{"compound": "cubic thallium vanadium sulfide", "space_group": "I-43m", "method": "r2SCAN and r2SCAN+rVV10", "low-frequency dielectric constant": 19}
{"compound": "rhombohedral MgPtF6", "space_group": "R-3", "method": "DFT-r2SCAN", "low-frequency dielectric constant": 5}